Computed values

* RhCl(PF3)2/Rh(211): RPBE//rev-vdW-DF2 (remark: the same calculation in rev-vdW-DF2 missed its lab check; a bond is so stretched that an adsorbate may be little more than its pieces; some starts fell apart, so it may be short-lived) binding energy to the surface (negative if bound) -2.22 eV, formation energy (reference states: Rh(s), HCl(g), HF(g), PH3(g), H2(g)) -4.34 eV